Compound, Space group, System, Method, Remark, Surface energy [J/m²], lab value
HfNbO4(010) slab, "Pmmn, #59", 3.6 Å slab, MACE-MPA-0 (machine-learned potential), -, 0.86, -
rutile GeO2(101) slab, "P42/mnm, #136", 9.7 Å slab, MACE-MPA-0 (machine-learned potential), -, 1.41, -
NaSbSeTe, R3m, "(11-20) surface, 8.4 Å film", SCAN, doubtful: it includes the strain energy of another functional's geometry, 0.29, -
RuAg2, Fm-3m, "(111) surface, 3.6 Å film", GGA-PBE, -, 0.77, -
4H-Ag(0001) slab, -, 16.3 Å slab, DFT-LDA, doubtful: it includes the strain energy of another functional's geometry, 1.18, Ag (Fm-3m): mean surface energy 1.13 J/m² (solid-vapor)
orthorhombic GeNi(010) slab, "Pnma, #62", 6.9 Å slab, PET-OMat-S (machine-learned potential), -, 1.36, -
As2Be2Mg(11-20) slab, "P-3m1, #164", 7.5 Å slab, GGA-PBEsol, -, 0.81, -
scheelite-type O4RbTc(001) slab, -, 13.1 Å slab, GGA-PBE, -, 0.18, -
ordered In0.4Ga0.4Al0.2P(010) slab, "Imm2, #44", 7.9 Å slab, PET-OMat-S (machine-learned potential), -, 0.68, -
Ge2Si2TiV(100) slab, "C2, #5", 6.3 Å slab, revPBE, doubtful: it includes the strain energy of another functional's geometry, 1.46, -
FeSb2(010) slab, "Pnnm, #58", 16.3 Å slab, MACE-MPA-0 (machine-learned potential), -, 0.88, -
AlO3Y(11-20) slab, "R-3c, #167", 5.3 Å slab, r2SCAN meta-GGA, -, 1.41, -
B1 OZn(110) slab, -, 7.5 Å slab, rigid-ion Morse (force field), -, 1.95, -
Ca2O4Sn(100) slab, "Pbam, #55", 8.6 Å slab, MACE-MPA-0 (machine-learned potential), -, 1.56, -
Ba2O3Pd(100) slab, "Immm, #71", 9.7 Å slab, GGA-PBEsol, doubtful: it includes the strain energy of another functional's geometry, 1.13, -
AgGeZr(001) slab, "I4/mmm, #139", 21.5 Å slab, GGA-PBE, doubtful: it includes the strain energy of another functional's geometry, 1.41, -